Calculated properties

Crystal  Space group  System  Method  Remark  Apparent carrier density from the size of the mean Hall coefficient at 295 K [×10²² cm⁻³]  Hall mobility at 295 K per nm of mean free path [cm²/(V s)]
strontium silver germanide (SrAg2Ge2)  No. 139  r2SCAN-optimized geometry  r2SCAN + SOC + Boltzmann transport with a constant mean free path  the same calculation in r2SCAN missed its lab check  60.4  0.0649